First-principles data

Within HSE06+D3, monoclinic C2H6N4Se2 in P21/c, no. 14 (at a pressure of 4.5 GPa) is found to have a volume of 10 Å³/atom.
Within vdW-DF2, orthorhombic Sn3HfO8 (tin hafnium oxide) in C222, no. 21 is found to have a volume of 15 Å³/atom.
Ba2AuAg3Ge4 in P-4m2 was studied in DFT-PBEsol, where its volume equals 22 Å³/atom.
Within PET-MAD-S 1.6 (machine-learned potential), Bi2Sn3Sb6 in R3m (at 2 GPa) is found to have a volume of 30 Å³/atom.
Within MACE-MPA-0 (machine-learned potential), W5Te8 in C2/m is found to have a volume of 24 Å³/atom.
tetragonal SrAuAl2Ge (strontium gold aluminum germanide) in I4mm, no. 107 (at a pressure of 1 GPa) was studied in mBEEF, where its volume equals 20 Å³/atom.
rhombohedral SnTe2 (tin telluride) in R-3m, no. 166 was studied in r2SCAN+D3(BJ), where its volume equals 32 Å³/atom.
In5SbAlP7 in R3m was studied in DFT-PBEsol, where its volume equals 25 Å³/atom.
Within DFT-HSE06, cubic Hf-Ta compound HfTa in Pm-3m, no. 221 (-2.25% biaxial strain parallel to (001)) is found to have a volume of 20 Å³/atom.
Within DFT-PBEsol, hexagonal Ti-Ga-Sn compound Ti4GaSn in P-6m2, no. 187 is found to have a volume of 17 Å³/atom.
Within DFT-PBEsol, hexagonal S4Sb3 in P63/m, no. 176 is found to have a volume of 24 Å³/atom.
Within DFT (LDA), tetragonal CHN in I4mm (at 1 GPa) is found to have a volume of 10 Å³/atom.
Mg2SnSe4 in Cmc21 was studied in DFT-HSE06, where its volume equals 24 Å³/atom.
Within DFT-r2SCAN, tetragonal V-Ag-Zn compound VAg5Zn4 in P4/mmm, no. 123 is found to have a volume of 16 Å³/atom.
Within PET-OMat-S (machine-learned potential), cubic Mo-Cr-Al compound MoCr4Al in F-43m, no. 216 is found to have a volume of 13 Å³/atom.
Within DFT-HSE06, Cr3W6Ta2 in C2/m is found to have a volume of 15 Å³/atom.